compound & symmetry & theory & E_f [eV atom⁻¹] & experiment \\
\hline
cesium hydride & Pm-3m & r2SCAN+rVV10 & -0.30 & CsH (Fm-3m): formation enthalpy = -49.3 kJ/mol, or -0.255 eV/atom \\
C16 K7 Mo1 Na8 & Pm & r²SCAN & 0.23 & - \\
antiperovskite La3PbC & - & r2SCAN+rVV10 & -0.58 & - \\
B2 O11 Sn4 & P2/c & r²SCAN & -2.00 & - \\
As1 B3 Na1 & P-3m1 & r²SCAN & -0.18 & - \\
scandium vanadate & P2/c & r²SCAN & -3.08 & - \\
6H-boron nitride & - & r2SCAN+rVV10 & -1.38 & BN (phase not stated): formation enthalpy = -254.4 kJ/mol (298 K) \\
Li1 O4 Rb1 Sc2 & P63/mmc & HSE & -2.91 & - \\
In3 O12 Tl3 W1 & R3 & r²SCAN & -1.52 & - \\
ZnAlAsS & R3m & r²SCAN & -0.80 & - \\
Ge11 Mn12 O36 Si1 & P1 & HSE & -1.90 & - \\
Ru4 Si5 Ti1 & P4/mmm & r²SCAN & -0.67 & - \\
Cs1 Hf3 Ir8 Ru3 Sb2 & P4/mmm & r²SCAN & -0.55 & - \\
Pt4 Ru1 & R-3m & r²SCAN & 0.00 & - \\
Au2 Hf3 N6 Zr4 & R-3m & r²SCAN & -1.62 & - \\
Ce1 Ni3 & P63/mmc & r2SCAN+rVV10 & -0.24 & - \\
N9 Sc8 Th1 & I4/mmm & GGA-PBEsol & -1.96 & - \\
Hf2Sb & I4/mmm & GGA-PBEsol & -0.49 & - \\
Cl6 Ru1 Sc4 & Pbam & r2SCAN+rVV10 & -1.96 & - \\
As4 Cd1 Si2 Zn1 & I-42m & HSEsol & -0.16 & - \\
K1 Mo10 S26 Ti3 & P-6 & r²SCAN & -1.07 & - \\
GaAl3O6 & Cm & HSEsol & -2.93 & - \\
NiIrAsSe3 & Pc & r²SCAN & -0.42 & - \\
Ba1 Ir1 Si1 & P4/nmm & GGA-PBEsol & -0.76 & - \\